Calculated properties

formula & symmetry & system & method & formation energy per atom [eV atom⁻¹] & experiment \\
\hline
TlHf$_2$H & P4/nmm & - & DFT (r2SCAN) & -0.15 & - \\
ordered K$_{0.5}$Na$_{0.5}$AgZnSiO$_4$ & P1 & - & DFT (r2SCAN) & -1.96 & - \\
Nb$_3$Y$_2$CeO$_{12}$ & C2/c & - & r2SCANh & -3.47 & - \\
AlPoI & P2$_1$/c & - & r2SCAN+rVV10 & -0.51 & - \\
ReAl$_{15}$Ag$_{16}$Te$_8$S$_{24}$ & P1 & no spin & r2SCANh & -0.74 & - \\
Ni$_2$Y$_2$I & P6$_3$/mmc & - & DFT (r2SCAN) & -0.72 & - \\
Ta$_3$Si & Pnma & - & DFT (r2SCAN) & -0.39 & Ta3Si (P42/n): formation enthalpy -154 kJ/mol (298 K) \\
barium orthotitanate & P2$_1$/c & - & DFT (r2SCAN) & -3.29 & formation enthalpy -538 kcal/mol (298 K) \\
Sm$_6$Ge$_2$RuS$_{14}$ & P2$_1$ & - & DFT (r2SCAN) & -1.75 & - \\
CaNaSb & F$\bar{4}$3m & - & DFT (r2SCAN) & -0.96 & - \\
GaOF & Pna21 & no spin & r2SCAN+rVV10 & -2.44 & - \\
CuBTe2 & I-42d & - & r2SCAN+rVV10 & 0.10 & - \\
Re$_2$Sc$_5$O$_{12}$ & C2/m & - & PBE0 & -2.94 & - \\
Mn5Si3 & P63/mcm & - & hybrid DFT (HSE06) & -0.12 & formation enthalpy -200.83 kJ/mol (298 K) \\
KBa$_7$Sr$_7$GdO$_{32}$ & P1 & - & DFT (r2SCAN) & -2.04 & - \\
GaGeSb & P$\bar{3}$m1 & - & r2SCAN+rVV10 & -0.05 & - \\
Zn$_3$NiMgLi & R3m & - & hybrid DFT (HSE06) & -0.20 & - \\
Ta$_3$BiO$_9$ & P2$_1$/m & - & DFT (r2SCAN) & -2.78 & - \\
Sn$_3$Zn$_3$As$_2$P$_4$ & I$\bar{4}$2d & - & r2SCAN+rVV10 & -0.26 & - \\
CuAg$_{24}$Ca$_7$F$_{48}$ & Cmm2 & - & DFT (r2SCAN) & -1.98 & - \\
WAl$_{15}$O$_{24}$ & R32 & - & DFT (r2SCAN) & -3.16 & - \\
CdHg$_2$S$_3$ & Cc & - & r2SCAN+rVV10 & -0.39 & - \\
Tc$_9$CrAs$_{19}$Te & Pm & - & r2SCAN+rVV10 & -0.24 & - \\
Cd2Fe(BF4)2F6 & P-1 & - & HSEsol & -2.58 & - \\
ordered Zr$_3$Si$_2$Se$_{0.25}$S$_{0.75}$ & P$\bar{1}$ & - & DFT (LDA) & -1.23 & - \\
CsCu3O4 & P4/mmm & - & r2SCAN+U+rVV10 & -0.90 & - \\
Mg2Ge3O8 & C2/m & - & hybrid DFT (HSE06) & -2.06 & - \\
BeFe$_4$SbAs & P4/mbm & - & DFT (r2SCAN) & -0.03 & - \\
cubic yttrium oxide & Ia$\bar{3}$ & - & r2SCAN0 & -3.92 & formation enthalpy -1905 kJ/mol (cubic, 298 K) \\
Hg3CrO6 & R3m & - & r2SCAN+rVV10 & -0.98 & - \\
Zr$_2$Hf$_3$Si$_4$ & P4$_1$2$_1$2 & - & DFT (r2SCAN) & -0.92 & - \\
Si$_5$C$_5$H$_2$ & P$\bar{3}$m1 & - & r2SCAN+rVV10 & -0.26 & - \\